Cd1 Li1 Na1 O2 (#12), +2.25% biaxial strain in the (001) plane, other dimensions held / DFT (r2SCAN) / mean in-plane stress, positive in tension: 3.686 GPa
Cs1 F6 Hg1 Rb1 (#156) / DFT (LDA) / computed band gap: 0.00 eV
Na1 S2 Sc1 (#160) / DFT-PBEsol / formation energy: -1.77 eV/atom
Ba2 Ge3 Rh2 Si3 (#5), -0.75% uniaxial strain along [001] / BEEF-vdW / density of states within about 0.2 eV of the Fermi level: 0.429 states/eV per atom / energy relative to the unstrained cell: 0.435 meV/atom / uniaxial stress, positive in tension: -0.805 GPa